NbTiSi4 (C2/m, no. 12) by HISS (remark: without LO-TO splitting) => highest zone-center phonon 368 cm-1
MgY2F8 (C2/m, no. 12) by DFT-r2SCAN => calculated band gap 8.2 eV
ordered In0.5Al0.5P0.25Sb0.5As0.25 (Pmm2, no. 25) by MACE-MPA-0 (machine-learned potential) => longitudinal speed of sound in a polycrystal 4.353 km/s, transverse speed of sound in a polycrystal 2.286 km/s, elastic Debye temperature 249.2 K
MoAl7 (P2/m, no. 10) by EAM (force field) => lowest optical phonon at the zone centre (negative if imaginary) 58.95 cm⁻¹
TiNb2N (P4/nmm, no. 129) by DFT-r2SCAN => volume 14 Å³/atom
ordered Sc0.25In0.25Ga0.5N (R-3m, no. 166), +2.4% biaxial strain in the (0001) plane, other dimensions held by DFT-r2SCAN => energy relative to the unstrained cell 19.57 meV/atom, mean in-plane stress, positive in tension 11.77 GPa
HfMn3P2 (I4mm), on the lattice of HfTi3P2 by DFT-r2SCAN => magnetic moment 1.6 μB/atom
ordered Ga0.75In0.25P0.75Sb0.25 (Amm2, no. 38) by DFT-PBEsol => lowest optical phonon at the zone centre (negative if imaginary) 49.01 cm⁻¹
Ta2NbGe6 (C222, no. 21) by DFT (LDA) => volume 15 Å³/atom
NaSnH (P2_1/m, no. 11) by AM05 => formation energy -0.1 eV/atom
NaCd2GaSe2S2 (Fmm2, no. 42) by rev-vdW-DF2 => electron effective mass 0.14 m_e
LaPtIn3 (I4mm, no. 107), -1% biaxial strain in the (001) plane by PET-OMAD-S (machine-learned potential) => lowest optical phonon at the zone centre (negative if imaginary) 43.63 cm⁻¹
BaV2F6 (P-31m) by WC (remark: not the ground state) => magnetic moment 0.7 μB/atom
FrRbAg2Te2 (P-3m1, no. 164), on the lattice of FrKAg2Te2 by DFT-PBEsol => lowest optical phonon at the zone centre (negative if imaginary) 39.28 cm⁻¹
ordered Mg0.2Cd0.8Se (I-4m2, no. 119) by BEEF-vdW => volume 30 Å³/atom
GdYO2F2 (C2/m, no. 12) by DFT-PBEsol => bulk modulus 140 GPa